First-principles data

transition-state theory on ωB97M-V//r2SCAN+rVV10 predicts that HfCl4 adsorbed on a full inhibitor layer of benzotriazole (bound by benzotriazole + OH* → C6H4N3* + H2O; 2.1 per nm²), less one molecule per cell, on a-SiO2 (4.1 OH/nm²) (1.45 nm² cell, gas at 10 Pa) (remark: not checked against measurements; one patch of a glass that a learned potential made; the reference layer relaxed to a lower form; the slab has a lower form; with estimated vibrations) has a log10 of the equilibrium fractional coverage of the molecular (non-dissociated) precursor state at 250 °C, ignoring its reactions of 0.0.

transition-state theory on rev-vdW-DF2//r2SCAN+rVV10 predicts that bis(tert-butylimido)bis(dimethylamido)molybdenum adsorbed on a full inhibitor layer of ethanol (bound by EtOH → C2H5O* + ½ H2; 6.7 per nm²), less one molecule per cell, on bare W(110) surface (1.48 nm² cell, gas at 10 Pa) (remark: not checked against measurements; the reference layer relaxed to a lower form; with estimated vibrations) has a log10 of the equilibrium fractional coverage of the molecular (non-dissociated) precursor state at 250 °C, ignoring its reactions of -10.0.

transition-state theory on r2SCAN+rVV10 gives tetrakis(ethylmethylamido)hafnium adsorbed on a full inhibitor layer of aniline (bound by aniline → C6H6N* + ½ H2; 1.9 per nm²), less one molecule per cell, on bare Ru(0001) surface (1.57 nm² cell, gas at 10 Pa) (remark: not checked against measurements; with estimated vibrations) a log10 of the equilibrium fractional coverage of the molecular (non-dissociated) precursor state at 250 °C, ignoring its reactions of 0.0.

transition-state theory on HSE06-D3(BJ)//r2SCAN+rVV10 gives MoOF4 adsorbed on OH- and NH-terminated β-Si3N4(0001) (6.0 OH/nm², 6.0 NH/nm²) (1.50 nm² cell, gas at 10 Pa) (remark: not checked against measurements; includes a surface proton's move; the slab has a lower form) a log10 of the equilibrium fractional coverage of the molecular (non-dissociated) precursor state at 250 °C, ignoring its reactions of -2.8.